First-principles data

[r2SCAN+rVV10] BeHg₄Se₄Te (Imm2): volume = 27.5 Å³/atom
[HISS] S₂Se₄Sn₂Ti (C2/m): theoretical E_gap = 0.81 eV
[r2SCAN meta-GGA] C₆Ti₅Zr (P4/mmm): resistivity ρ at 300 K = 18.9 μΩ cm
[PBEsol+DMFT] MoPt (P4/mmm): largest long-lived d-shell local moment in the paramagnetic state = 0.130 μ_B, maximum equal-time d-shell moment = 1.770 μ_B, quasi-particle mass in units of the bare band mass = 1.110
[M06] Al₃AsInSb₃ (Cm), under biaxial strain of +3% in the (001) plane: theoretical E_gap = 1.13 eV
[DD-RSH-CAM] Cd2Zn3S4Se (Imm2): theoretical E_gap = 2.83 eV
[HSE06 hybrid DFT] cadmium telluride (Cm): Γ-point frequency of the computational cell's topmost phonon branch = 150.0 1/cm
[PET-OMat-S (machine-learned potential)] Y2Fe4SiGe3 (Amm2): enthalpy of formation = -0.52 eV per atom